[r²SCAN+D3(BJ)] monoclinic Mg₂VI₆ (space group C2/m), two-dimensional (2D) nanosheet, 2L: hole mass (harmonic mean over directions) = 3.340 m_e, largest spin moment on one atom = 2.796 μB
[r²SCAN+SOC] trigonal TaNbW₄ (space group P-3m1), (11-20) slab, film thickness 9.0 Å: density of states within about 0.2 eV of the Fermi level = 0.654 states/eV per atom
[HSE06] tetragonal SrMg₅ (space group P4/mmm), neutral vacant Sr site, supercell size: 54 atoms, chemical potential limit: Mg-rich (remark: doubtful: it includes the strain energy of another functional's geometry): defect formation energy = 1.16 eV
[SG4] Ag8Al (space group I4/mmm), (001) surface, 8.1 Å film: work function = 4.24 eV
[optPBE-vdW] orthorhombic Hf₂ZrCN₂ (space group Immm), (0 1 0) slab, film thickness 11.4 Å: calculated band gap = 0.00 eV
[r2SCAN] BaRhIrSn2 (space group P4/nmm): lattice constant a = 4.659 Å, lattice constant c = 10.75 Å, density = 9.536 g/cm³, mean distance to the nearest neighbour = 2.851 Å, shortest distance between two atoms = 2.670 Å
[r2SCAN] CaNi2Cu4 (space group I4/mmm): lattice constant a = 6.224 Å, lattice constant c = 4.799 Å, density = 7.355 g/cm³, mean distance to the nearest neighbour = 2.459 Å, shortest distance between two atoms = 2.400 Å
[r2SCAN] Mo2Ru4CuAl (space group R-3m), (11-20) surface, 8.5 Å film: work function = 4.82 eV
[HSE06+D3] monoclinic Sn₂GeS₂Se₄ (space group C2/m), two-dimensional (2D) nanosheet, 2L: ionization potential = 6.48 eV
[LDA] trigonal Cd₂HgSeTe₂ (space group P3m1), neutral vacant Hg site (site 1 of 2), supercell size: 36 atoms (remark: doubtful): net spin moment of the cell = 0.001 μB
[HSEsol] tetragonal Pt₄Ni₅ (space group I4/mmm): calculated band gap = 0.00 eV
[HSE06] monoclinic Ag₄CdGe₂S₇ (space group Cc), Te substituting for S (site 6 of 7), 1 out of 14: substitution energy = 0.50 eV
[HSE06+D3(BJ)] rhombohedral SnAsSe₃ (space group R3m), two-dimensional (2D) nanosheet, layer count 1: density of states within about 0.2 eV of the Fermi level = 0.378 states/eV per atom
[HSE06] tetragonal NiAl₈ (space group I4/mmm), Ga substituting for Al (next to 11 Al and 1 Ni), 1 out of 24: density of states within about 0.4 eV of the Fermi level = 0.331 states/eV per atom
[HSE06] monoclinic HfTa₄Nb₂C₇ (space group C2/m): density of states within about 0.4 eV of the Fermi level = 0.253 states/eV per atom
[HSE06+D3(BJ)] ThOHCl (space group R-3m): calculated band gap = 5.25 eV
[r2SCAN] hexagonal UPd₂Al₃ (space group P6/mmm), neutral Pd antisite on the U site, supercell size: 36 atoms (remark: not the ground state): density of states within about 0.4 eV of the Fermi level = 0.606 states/eV per atom, spin polarisation near the Fermi level = 32.93 %, net spin moment of the cell = 13.19 μB, largest spin moment on one atom = 2.507 μB
[r2SCAN] La6Pd9Au3Si2Sb10 (space group P2), far pair: shortest distance between the two Si atoms = 6.405 Å
[MACE-MPA-0 (machine-learned potential)] CoNiCu3 (space group R3m), (11-20) surface, 3.7 Å film: surface energy = 1.89 J/m²
[PBEsol] triclinic La₆Sb₂AsTe₃ (space group P-1), neutral vacant Te site (site 2 of 2), 36-atom simulation cell, with respect to the elemental phases: defect formation energy = 4.09 eV
[r2SCAN] tetragonal CaAuCuGe₂ (space group I-4m2): volume = 18.9 Å³ per atom
[r²SCAN+SOC] HfTi4C2N3 (space group R3m), neutral Hf vacancy, 40-atom cell, from the pure elements (remark: doubtful: it includes the strain energy of another functional's geometry): defect formation energy = 4.58 eV
[r2SCAN] rhombohedral TiNb₂Ru₄Al (space group R-3m): density of states within about 0.4 eV of the Fermi level = 0.545 states/eV per atom
[r²SCAN+rVV10] Bi2Te3-type In₂Te₃, Nb substituting for In, 1 out of 14: density of states within about 0.4 eV of the Fermi level = 0.241 states/eV per atom